Formula; Method; Remark; Result
amorphous Hf17.3Y12.6Al4Ti2.2O63.9; r2SCAN+rVV10; a learned potential made the glass; "ρ 7.140 g/cc; E-modulus 134 GPa; mean cationic coordination number ⟨CN⟩ 6.19; average bond length d_avg 2.149 Å; formation energy -3.72 eV per atom"
amorphous germanium-antimony-tellurium (30 at.% Ge, 22 at.% Sb and 48 at.% Te); a learned potential; -; "ρ 5.718 g/cc; atomic density 31.35 atoms/nm³; mean coordination number 3.162"
amorphous Hf22.3Ti6.2La5.8O65.7; r2SCAN; a learned potential made the glass; static dielectric constant ε_0 20.0
amorphous Si28.3B7.5O57.2N7.1; r2SCAN with HSE06's shift; a learned potential made the glass; "calculated E_Tauc 6.17 eV; refractive index at 633 nm 1.513"
amorphous Si38.3B3.3O11.7N46.7; r2SCAN+rVV10; a learned potential made the glass; "ρ 2.880 g/cc; E-modulus 214 GPa; mean cationic coordination number ⟨CN⟩ 3.95; average bond length d_avg 1.708 Å; formation energy -1.36 eV per atom"
amorphous In25.6Mg7.3W5.4O61.8; r2SCAN+rVV10; a learned potential made the glass; "ρ 6.516 g/cc; E-modulus 95.1 GPa; mean cationic coordination number ⟨CN⟩ 5.50; average bond length d_avg 2.100 Å; formation energy -2.05 eV per atom"
amorphous Zn30.4In11.1Al4.6O53.9; r2SCAN with HSE06's shift; a learned potential made the glass; refractive index at 633 nm 2.053
amorphous tungsten-nitrogen (66 at.% W and 34 at.% N); r2SCAN; a learned potential made the glass; "ρ 15.76 g/cc; mean coordination number 9.42; average bond length d_avg 2.628 Å; formation energy 0.0705 eV per atom"
amorphous Sb18Se82; r2SCAN+rVV10; a learned potential made the glass; "ρ 4.658 g/cc; E-modulus 15.2 GPa; average bond length d_avg 2.503 Å; formation energy -0.0138 eV per atom"
amorphous Hf25.3Ti8O66.7; r2SCAN; a learned potential made the glass; static dielectric constant ε_0 20.4
amorphous In16.4Sn9.4Al8.6Zn4.7O60.9; r2SCAN with HSE06's shift; a learned potential made the glass; refractive index at 633 nm 1.997
amorphous Si25Al10.9Ca4.4O37.6N22.1; r2SCAN; a learned potential made the glass; static dielectric constant ε_0 8.17
amorphous Zn16.8Si12.3In11.9O59.1; r2SCAN; a learned potential made the glass; static dielectric constant ε_0 10.6
amorphous germanium-antimony-selenium (20 at.% Ge, 47 at.% Sb and 33 at.% Se); r2SCAN with HSE06's shift; "a learned potential made the glass; this method failed a lab check: Tauc gap, between like materials"; calculated E_Tauc 0.397 eV
amorphous germanium-silicon-selenium (28 at.% Ge, 23 at.% Si and 49 at.% Se); r2SCAN; a learned potential made the glass; static dielectric constant ε_0 10.8
amorphous Si18.5Al15.6B2.2O63.7; r2SCAN; a learned potential made the glass; static dielectric constant ε_0 5.14